{"formula": "Ge2NbTi", "sg": "Cmmm", "case": "at p = 10 GPa", "xc": "DFT-r2SCAN", "average volume per atom [Å^3/atom]": 15.4}